Calculated properties

When a neutral Ga vacancy in GaAuSc [#194] (36-atom cell) is calculated with DFT-r2SCAN, the mean radial shift ⟨Δr⟩ of the defect's first neighbours (negative if inward) is -0.062 angstrom and the largest displacement of a host atom is 0.261 angstrom.
When a neutral Zn vacancy (site 1 of 5) in Zn5MgSSe5 [#6] (24-atom cell) is calculated with DFT-PBEsol, the mean radial shift ⟨Δr⟩ of the defect's first neighbours (negative if inward) is -0.117 angstrom and the largest displacement of a host atom is 0.195 angstrom.
When a neutral W vacancy (next to 8 Ta) in W3Ta4 [#139] (35-atom cell) is calculated with DFT-r2SCAN, the mean radial shift ⟨Δr⟩ of the defect's first neighbours (negative if inward) is -0.064 angstrom and the largest displacement of a host atom is 0.065 angstrom.
When a neutral O vacancy (site 2 of 2) in LuSi2TaO8 [#119] (36-atom cell) is calculated with DFT-HSE06, the mean radial shift ⟨Δr⟩ of the defect's first neighbours (negative if inward) is -0.210 angstrom and the largest displacement of a host atom is 0.225 angstrom.
We ran DFT-r2SCAN on a neutral Al vacancy (site 2 of 2) in AlGa2P3 [#6] (24-atom cell) and found that its mean radial shift ⟨Δr⟩ of the defect's first neighbours (negative if inward) is 0.005 angstrom and its largest displacement of a host atom is 0.097 angstrom.
We ran DFT-r2SCAN on neutral Ti on the W site in WNbTiN3 [#156] (24-atom cell) and found that its mean radial shift ⟨Δr⟩ of the defect's first neighbours (negative if inward) is 0.009 angstrom and its largest displacement of a host atom is 0.023 angstrom.
When a neutral Y vacancy (next to 12 Fe, 3 Nb and 1 Y) in Fe8NbY3 [#8] (36-atom cell) is calculated with DFT-r2SCAN, the mean radial shift ⟨Δr⟩ of the defect's first neighbours (negative if inward) is -0.081 angstrom and the largest displacement of a host atom is 0.372 angstrom.
We ran DFT-r2SCAN on a neutral Al vacancy (site 2 of 3) in Al3B2N5 [#160] (40-atom cell) and found that its mean radial shift ⟨Δr⟩ of the defect's first neighbours (negative if inward) is 0.101 angstrom and its largest displacement of a host atom is 0.151 angstrom.
When a neutral Sn vacancy in Sn3CoIr2Sc3 [#189] (27-atom cell) is calculated with DFT-r2SCAN, the mean radial shift ⟨Δr⟩ of the defect's first neighbours (negative if inward) is 0.091 angstrom and the largest displacement of a host atom is 0.124 angstrom.
When a neutral Au vacancy in Al6Au2Pd [#12] (45-atom cell) is calculated with DFT-r2SCAN, the mean radial shift ⟨Δr⟩ of the defect's first neighbours (negative if inward) is -0.098 angstrom and the largest displacement of a host atom is 0.126 angstrom.
When a neutral Ni vacancy (next to 3 Co, 4 Fe, 3 Ni and 2 Pt) in Ni4Pt3Co2Fe3 [#6] (24-atom cell) is calculated with DFT-PBEsol, the mean radial shift ⟨Δr⟩ of the defect's first neighbours (negative if inward) is -0.016 angstrom and the largest displacement of a host atom is 0.046 angstrom.
When neutral Hf on the Co site (9-fold site) in AlCoHf [#157] (27-atom cell) is calculated with DFT-r2SCAN, the mean radial shift ⟨Δr⟩ of the defect's first neighbours (negative if inward) is 0.162 angstrom and the largest displacement of a host atom is 0.399 angstrom.
When neutral Cu on the Sn site in SnCuPd2 [#123] (32-atom cell) is calculated with DFT-r2SCAN, the mean radial shift ⟨Δr⟩ of the defect's first neighbours (negative if inward) is -0.059 angstrom and the largest displacement of a host atom is 0.105 angstrom.
We ran DFT-PBEsol on a neutral Mn vacancy (4-fold site) in Y3Mn3S8 [R-3m] (28-atom cell) (remark: not the ground state) and found that its mean radial shift ⟨Δr⟩ of the defect's first neighbours (negative if inward) is 0.090 angstrom and its largest displacement of a host atom is 0.176 angstrom.
When a neutral K vacancy in CrK2OF5 [#15] (36-atom cell) is calculated with DFT-r2SCAN, the mean radial shift ⟨Δr⟩ of the defect's first neighbours (negative if inward) is 0.084 angstrom and the largest displacement of a host atom is 0.387 angstrom.
When a neutral Zn vacancy (next to 2 Se and 2 Te) in Zn3HgSeTe3 [#38] (32-atom cell) is calculated with DFT-r2SCAN, the mean radial shift ⟨Δr⟩ of the defect's first neighbours (negative if inward) is 0.015 angstrom and the largest displacement of a host atom is 0.153 angstrom.
We ran DFT-r2SCAN on a neutral Li vacancy in GaZn2LiO4 [#121] (32-atom cell) and found that its mean radial shift ⟨Δr⟩ of the defect's first neighbours (negative if inward) is 0.133 angstrom and its largest displacement of a host atom is 0.134 angstrom.
When a neutral Al-on-As antisite (next to 2 Al and 2 Ga) in Ga3AlAs4 [Pmm2] (32-atom cell) is calculated with DFT-PBEsol, the mean radial shift ⟨Δr⟩ of the defect's first neighbours (negative if inward) is 0.052 angstrom and the largest displacement of a host atom is 0.115 angstrom.
When neutral Ag on the Pt site (site 3 of 4) in AgPt9V2 [#123] (24-atom cell) is calculated with DFT-r2SCAN, the mean radial shift ⟨Δr⟩ of the defect's first neighbours (negative if inward) is 0.012 angstrom and the largest displacement of a host atom is 0.040 angstrom.
We ran DFT-r2SCAN on a neutral Ca vacancy in CaSiF6 [Fm-3m] (32-atom cell) and found that its mean radial shift ⟨Δr⟩ of the defect's first neighbours (negative if inward) is 0.031 angstrom and its largest displacement of a host atom is 0.031 angstrom.
We ran DFT-r2SCAN on neutral Mo on the Ti site (site 2 of 2) in Al5MoTi2 [#123] (32-atom cell) and found that its mean radial shift ⟨Δr⟩ of the defect's first neighbours (negative if inward) is -0.028 angstrom and its largest displacement of a host atom is 0.100 angstrom.
We ran DFT-r2SCAN on a neutral Pt vacancy in PtGe2 [P-1] (36-atom cell) and found that its mean radial shift ⟨Δr⟩ of the defect's first neighbours (negative if inward) is -0.090 angstrom and its largest displacement of a host atom is 0.444 angstrom.
We ran DFT-r2SCAN on a neutral Zn vacancy (next to 3 Se and 1 Te) in Cd3Zn2Se4Te [R3m] (40-atom cell) and found that its mean radial shift ⟨Δr⟩ of the defect's first neighbours (negative if inward) is -0.075 angstrom and its largest displacement of a host atom is 0.322 angstrom.
When a neutral Mn vacancy (next to 8 Ti) in Mn3NbTi2 [#123] (24-atom cell) is calculated with DFT-r2SCAN (remark: doubtful), the mean radial shift ⟨Δr⟩ of the defect's first neighbours (negative if inward) is -0.093 angstrom and the largest displacement of a host atom is 0.097 angstrom.
When a neutral Fe vacancy in Al3Fe2Ca [#63] (24-atom cell) is calculated with DFT-r2SCAN, the mean radial shift ⟨Δr⟩ of the defect's first neighbours (negative if inward) is 0.001 angstrom and the largest displacement of a host atom is 0.126 angstrom.
We ran DFT-r2SCAN on a neutral Fr-on-Rb antisite in Fr2RbBiF6 [Fm-3m] (40-atom cell) and found that its mean radial shift ⟨Δr⟩ of the defect's first neighbours (negative if inward) is 0.051 angstrom and its largest displacement of a host atom is 0.051 angstrom.
When a neutral Cr vacancy in Cr2WNb [#123] (32-atom cell) is calculated with DFT-r2SCAN, the mean radial shift ⟨Δr⟩ of the defect's first neighbours (negative if inward) is -0.048 angstrom and the largest displacement of a host atom is 0.075 angstrom.
When a neutral Bi vacancy (site 4 of 4) in BiI [#2] (32-atom cell) is calculated with r2SCAN+D3(BJ), the mean radial shift ⟨Δr⟩ of the defect's first neighbours (negative if inward) is -0.774 angstrom and the largest displacement of a host atom is 2.571 angstrom.
We ran DFT-r2SCAN on a neutral Pt vacancy in Pt2SSe [#115] (32-atom cell) and found that its mean radial shift ⟨Δr⟩ of the defect's first neighbours (negative if inward) is -0.005 angstrom and its largest displacement of a host atom is 0.171 angstrom.
We ran DFT-r2SCAN on neutral Sb on the In site (site 2 of 4) in In2PSb [#1] (32-atom cell) and found that its mean radial shift ⟨Δr⟩ of the defect's first neighbours (negative if inward) is 0.116 angstrom and its largest displacement of a host atom is 0.230 angstrom.
We ran DFT-r2SCAN on a neutral Ru vacancy in CoRhRu [#107] (27-atom cell) and found that its mean radial shift ⟨Δr⟩ of the defect's first neighbours (negative if inward) is 0.006 angstrom and its largest displacement of a host atom is 0.066 angstrom.
We ran DFT-r2SCAN on a neutral In-on-Ga antisite (site 2 of 2) in In2Ga2Al3P7 [P1] (28-atom cell) and found that its mean radial shift ⟨Δr⟩ of the defect's first neighbours (negative if inward) is 0.137 angstrom and its largest displacement of a host atom is 0.157 angstrom.